[HSE06 on r2SCAN geometries] amorphous InGaZnO4, O atom (of a hydroxyl; neighbours Zn at 2.03 Å (which has 3 O), In at 2.26 Å (5 O), In at 2.27 Å (6 O); H at 0.987 Å; 0.99 Å from the defect) at an O vacancy holding two H (charge +2; as one H on metal and a hydroxyl; the missing O was bonded to 3 In and 1 Zn; nearest metals In at 1.8 Å, Zn at 2.0 Å, In at 2.4 Å, In at 2.6 Å and Ga at 3.5 Å) (remark: such values missed their lab check; a learned potential made the glass; includes a lasting rearrangement of the glass): ¹⁷O quadrupolar coupling constant C_Q = -5.26 MHz, ηQ = 0.11
[transition-state theory on ωB97M(2)//PBE0-D3(BJ)] the gas-phase reaction InCl2(O2CH) → InHCl2 + CO2 (remark: not checked against measurements): log10 of the high-pressure-limit unimolecular rate constant k∞ in s⁻¹ at 200 °C = -4.7, log10 of the high-pressure-limit unimolecular rate constant k∞ in s⁻¹ at 300 °C = -1.5, log10 of the high-pressure-limit unimolecular rate constant k∞ in s⁻¹ at 400 °C = 0.8
[HISS] W_Ga accompanied by added H near the interface of an a-SiO₂ layer on a-InGaZnO₄ (model #2), in the amorphous InGaZnO₄, 2.5 Å away from interface 1 (remark: one site in one model; includes a wider rearrangement of the stack; the passivant doesn't stay bonded at the defect; an unsure charge correction; its depth differs with its charge; not checked against measurements): reaction energy for defect passivation using H₂ molecules as source or sink of atoms, Fermi level at the middle of the amorphous InGaZnO₄ band gap (exothermic negative) = -2.34 eV
[ωB97M-V//r2SCAN+rVV10] benzene adsorbed on hydroxylated anatase TiO2(001), with 4.7 terminal OH per nm², molecular adsorption, coverage 0.78 nm⁻² (remark: not checked against measurements; the real surface's reconstruction is left out): electronic adsorption energy ΔE_ads, exothermic negative = -0.59 eV
[r2SCAN-D4//ωB97X-D3(BJ)] gas-phase reaction in which the acetylacetonate complex Ir(acac)(CO)₂ oxidatively adds H₂ to afford IrH₂(acac)(CO)₂, acac: acetylacetonate (remark: the same calculation in ωB97M-V missed its lab check on activation energies): H(TS) − H(separated reactants) at 298 K on the singlet (S = 0) surface = 97.1 kJ/mol
[LDA] layered hexagonal polymorph of Al₀.₇₅Sc₀.₂₅N (kept unbuckled) with calcium on 18.8% of the metal sites and 6.25% of the nitrogen sites vacant for charge balance, stress-free, Al₂₇Sc₁₂Ca₉N₄₅ SQS supercell, one configuration (remark: not checked against measurements): unit-cell parameter a = 3.514 Å, lattice constant c = 4.328 Å
[LDA on r2SCAN+rVV10 geometries] a free-standing (011) film of 8 cation layers cut from polar orthorhombic (Pca21) Hf0.5Zr0.5O2, polar axis c, Hf and Zr in alternate planes, with 1 × (O replaced by NH) on each face per 37 Å² cell, faces named by its polarization as cut (remark: not checked against measurements; the film left that phase as it relaxed, and what it became depends on the search): slab excess energy over the bulk crystal and isolated NH₃ and H₂O at 0 K, divided by the combined area of both faces = 2.001 J/m², formation energy relative to bulk monoclinic P21/c and gas-phase NH₃ and H₂O at 0 K = 628.5 meV per cation
[transition-state theory on ωB97M-V//PBE0-D3(BJ)] gas-phase reaction SnCl3(OiPr) → SnHCl3 + Me2CO (remark: not checked against measurements): log10 of the high-pressure-limit unimolecular rate constant k∞ in s⁻¹ at 200 °C = -7.7, log10 of the high-pressure-limit unimolecular rate constant k∞ in s⁻¹ at 300 °C = -4.1, log10 of the high-pressure-limit unimolecular rate constant k∞ in s⁻¹ at 400 °C = -1.5
[CCSD(T)//ωB97X-D3(BJ)] gaseous PbH4, name: lead tetrahydride (remark: not checked against measurements): first vertical ionization energy = 11.06 eV, adiabatic ionization energy (cation is a weakly bound complex of fragments) = 8.32 eV
[CCSD(T)//ωB97X-D3(BJ)] gas-phase dissociative electron attachment e⁻ + InMeCl → InMe⁻ + Cl (remark: not checked against measurements): 0 K thermochemical threshold energy = 2.52 eV
[r2SCAN-D4/SMD//B3LYP-D4] the aqueous cleavage of the Si-O bond of Si(OSiH3)2(SiH3)-OSiH3 (a cluster model of silicon's native oxide) by HF with H3O⁺, 3 further explicit waters, etchant at 1 mol/L, its parts already together, associative path (remark: this method missed its lab check): Gibbs free energy barrier at 25 °C (largest rise from the reactants or any preceding minimum) = 63.4 kJ/mol, log₁₀(k_TST/s⁻¹) per bond (25 °C, [preassociated etchant] = 1 M) = 1.7
[LC-ωPBE-D3(BJ)/SMD//B3LYP-D4 with no outer waters] displacement of 2 H₂O from [Ga(C₂H₄NO₂)(H₂O)₄]²⁺(aq) by C₂H₄NO₂⁻(aq) to form [Ga(C₂H₄NO₂)₂(H₂O)₂]⁺(aq), ligand, in any protonation state: glycinate (remark: the same calculation in ωB97M-V/SMD missed its lab check; the method's mean absolute error on like measurements is 8.8 log units): log10 K_assoc at T = 25 °C = 21.3
[RPBE on r2SCAN geometries] Mg_W substitutional defect in amorphous WN, averaged over sites (remark: not checked against measurements; a learned potential made the glass; only 2 sites gave a value; sites were chosen for an easy hop of the host's atom): solute–vacancy binding energy for an adjacent W vacancy (positive = attraction) = 0.13 eV
[ωB97M-V//ωB97X-D3(BJ)] the gas-phase dissociation NbF3⁺ → NbF2 + F⁺ (remark: not checked against measurements): dissociation energy D_0 = 14.82 eV
[LAK + Boltzmann transport with a constant mean free path] Mg₃In intermetallic [R3̄m], r2SCAN-relaxed structure (remark: not checked against measurements): three-axis average of the transverse orbital MR at a field-mean free path product of 100 T nm = 7.5 %, three-axis average of the transverse orbital MR at a field-mean free path product of 1000 T nm = 110 %, orbital contribution to the longitudinal magnetoresistance at Bλ = 100 T nm, averaged over x, y and z = 4.3 %, orbital contribution to the longitudinal magnetoresistance at Bλ = 1000 T nm, averaged over x, y and z = 50 %
[HSE06] O-for-S substitution in suspended single-layer GeS with puckered (phosphorene-like) structure (remark: the defect holds the carrier little better than the perfect sheet does; the same atoms are lower as another defect; such values missed their lab check): trap level Et − Ev (0/2+) = -0.73 eV, trap depth Ec − Et (0/2+) = 3.19 eV, Fermi-level position of the +2/0 charge-state transition, with the vacuum level as zero = -6.33 eV
[ωB97M-V//ωB97X-D3(BJ)] gas-phase dissociation CoCl2(NHMe2)⁺ → CoCl(NHMe2)⁺ + Cl (remark: not checked against measurements): dissociation energy D_0 = 1.75 eV
[transition-state theory on r2SCAN+rVV10] Mo(110) (clean surface), reaction Hthd → C11H19O2* + H* (by C-H scission; Hthd = 2,2,6,6-tetramethyl-3,5-heptanedione (enol)), at a gas pressure of 10 Pa, in a 1.54 nm² simulation cell (remark: this method missed its lab check on sticking probabilities; assumes that the H is carried off; with estimated vibrations): log10(r_net / s⁻¹) per site at 150 °C, competing reactions neglected = 4.3, log10(r_net / s⁻¹) per site at 250 °C, competing reactions neglected = 4.2, log10(r_net / s⁻¹) per site at 350 °C, competing reactions neglected = 4.2, log10(r_net / s⁻¹) per site at 450 °C, competing reactions neglected = 4.2
[ωB97M-V//ωB97X-D3(BJ)] gaseous CrOBr, name: bromooxochromium (remark: not checked against measurements): EA (vertical) = 1.80 eV, electron affinity E(optimized neutral) − E(optimized anion) = 2.04 eV, vertical detachment energy (VDE) of the anion = 2.27 eV
[r2SCAN] monoclinic ZrO₂, aluminum-for-zirconium substitution (Al_{Zr}), total spin moment of 1 μB in the 0 charge state and 0 μB in the -1 charge state (remark: the same atoms are lower as another defect; from an extrapolated curve; such values missed their lab check): Franck–Condon shift dFC in charge state 0, from the geometry of charge state -1 = 0.66 eV, HR factor, q = 0, starting at the q = -1 geometry = 16
[LC-ωPBE-D3(BJ)/SMD//B3LYP-D4] the aqueous oxidation of the Si-H bond of SiHF2-H by HO2⁻, 3 further explicit waters, etchant at 1 mol/L, multistep oxidation (remark: this method missed its lab check; in ωB97M-V/SMD it lies below a neighboring minimum, so is no barrier from that side): relative Gibbs energy of TS2 (2 H transfers, 25 °C, separated reactants = 0) = 1.0 kJ/mol
[B3LYP-D4/C-PCM] the transition state in the aqueous cleavage of the Ge-H bond of GeH(GeH3)2-H (a cluster model of germanium) by HO2⁻ (keeping its O-O bond), 3 further explicit waters, etchant at 1 mol/L, direct path with no adduct; at this point: Ge-O forms, Ge-H breaks and H transfer: Ge(central)–H(leaving) bond length = 2.040 Å, modulus of the imaginary frequency ωi = 1006 cm⁻¹, germanium–oxygen separation along the forming bond = 1.936 Å, ∠(forming bond, bond to LG) = 76 °
[transition-state theory on optB88-vdW//r2SCAN+rVV10] amorphous Si₃N₄ with surface densities of 4.3 NH₂ and 4.3 NH per nm², reaction [C5H7O2]* + RuO4 → [C5H7O2]O2RuO2* at a full inhibitor layer of acetylacetone (enol) (bound by Hacac + NH2* → C5H7O2* + NH3; 3.4 per nm²), less one molecule per cell,, at a gas pressure of 10 Pa, in a 1.16 nm² simulation cell (remark: not checked against measurements; an unconfirmed saddle; its edge-sharing tetrahedra may be unusually reactive; one patch of a glass that a learned potential made; the slab has a lower form; with estimated vibrations): Arrhenius activation energy of the surface reaction starting from the adsorbed state at 250 °C = 0.30 eV, log10 of the surface reaction rate constant relative to the adsorbed state, k in s⁻¹, T = 250 °C = 8.8, log10 of the back-reaction rate constant in s⁻¹ at 250 °C = 1.3, lg(rf / s⁻¹) per site, reverse reaction excluded, T = 250 °C = 3.2
[r2SCAN+rVV10] adsorbate-free (1̄11) face of monoclinic-phase HfO₂, band of the Mo-O stretch of O bonded to Hf and Mo (the higher in wavenumber of 2 such; one mode per cell) at the reacting site after the step MoO2Cl2 → MoO2Cl* + Cl*, cell covering 1.3 square nanometres (remark: such values missed their lab check in r2SCAN+rVV10; the product may have lower forms): vibrational frequency in the harmonic approximation = 931 cm⁻¹
[ωB97M-V/C-PCM//B3LYP-D4] Si–Si bond-breaking reaction of NH₄⁺/F⁻ with Si(SiH₃)(OH)₂-SiH₃, a cluster model for silicon, in water, 3 extra explicit H2O, [preassociated etchant] = 1 M, associative mechanism (remark: this method missed its lab check): ΔGPC relative to isolated reactants (T = 25 °C) = -94.0 kJ/mol
[r2SCAN with half a core hole] amorphous 2:1:1 indium-gallium-zinc oxide, O atom (neighbours Ga at 1.88 Å (which has 4 O), Ga at 2.02 Å (5 O), In at 2.15 Å (6 O), In at 2.40 Å (6 O); 2.6 Å from the defect) at an O vacancy (charge +2; the missing O was bonded to 2 Ga and 1 Zn; nearest metals Zn at 2.0 Å, Ga at 2.2 Å, Ga at 2.3 Å, Ga at 2.5 Å and Ga at 3.3 Å), broadening width 1 eV, energies corrected to reproduce the experimental peak in ZnO (remark: such values missed their lab check; a learned potential made the glass): rising-edge energy at 0.25 Mb in the O K-edge absorption spectrum = 531.83 eV, centroid energy of the O K-edge absorption spectrum between 528 and 548 eV = 539.12 eV, O K-edge XANES peak energy (peak 1 of 3) = 534.1 eV, hν at the 2nd of 3 O K-edge absorption maxima = 541.2 eV, O K-edge photoabsorption peak location (no. 3 of 3) = 546.2 eV
[scalar-relativistic CCSD(T)] two-atom system of uncharged Na and Ir in free space, lowest electronic state found, relative to the separated-atom limit (remark: not checked against measurements): energy relative to the separated atoms at R = 0.45 Å = 1717.9 eV, energy relative to the separated atoms at R = 0.5 Å = 1247.8 eV, energy relative to the separated atoms at R = 0.6 Å = 683.7 eV, energy relative to the separated atoms at R = 0.7 Å = 400.1 eV, energy relative to the separated atoms at R = 0.8 Å = 246.2 eV
[ωB97X-D3(BJ)] the gas-phase reaction Hf(CH3)2Cp2 + HOSiH2OSiH2OH → Hf(OSiH2OSiH2OH)(CH3)Cp2 + CH4, second reactant: a molecular model of a pair of neighbouring silanols; surface modeled: silica: Mayer bond order of the second product's new hydrogen–carbon bond = 1.00
[r2SCAN+rVV10] CF₂ adsorbed on Cl-terminated Si(111), with one Cl on each top Si atom, molecular adsorption, coverage 0.87 nm⁻² (remark: not checked against measurements; at best metastable, as a reacted form is lower in r2SCAN+rVV10): electronic adsorption energy ΔE_ads, exothermic negative = -0.14 eV
[rev-vdW-DF2] an antiparallel bilayer of HfS2 on H-MoTe2 sliding from AbA BaC to AbA CbA stacking, sites lettered from the bottom, anions in capitals, strained to a common lattice (remark: not checked against measurements; rough, as the gap is nearly or fully closed; sensitive to the choice of valence shells): interlayer binding energy (in AbA CbA stacking) = 21.49 meV/Å², sliding barrier (out of AbA CbA stacking) = 23.20 meV per unit cell, sliding barrier per area (out of AbA CbA stacking) = 2.105 meV/Å², E_barrier for sliding from AbA BaC = 9.00 meV per unit cell, peak interlayer shear stress (out of AbA CbA stacking) = 464 MPa
[ωB97M-V//ωB97X-D3(BJ)] gaseous SrS, name: strontium monosulfide: Sr 5s contribution to the orbital occupied by the extra electron at the optimized anion geometry = 64 %, S 3p contribution to the orbital occupied by the extra electron at the optimized anion geometry = 10 %, excess-electron MO fraction outside the free atoms' occupied AO shells (optimized anion) = 24 %, RMS radius of the excess-electron orbital in the relaxed anion = 3.2 Å
[r2SCAN with HSE06 band edges] trigonal YOF, antimony-for-yttrium substitution (Sb_{Y}), chemical potentials referenced to the elemental phases (remark: not checked against measurements): midgap formation energy = 7.25 eV, favored charge state for the Fermi level at the gap center = 0.00 e